CF$_{3}$CHO_ads on ruthenium (0001)
functional: rev-vdW-DF2
shortest bond from adsorbate O to surface Ru: 2.14 Å
shortest bond from adsorbate C to surface Ru: 2.13 Å
O-C bond length within the adsorbate: 1.42 Å
C-H bond length within the adsorbate: 1.11 Å
C-C bond length within the adsorbate: 1.52 Å
longest C-F bond length within the adsorbate: 1.39 Å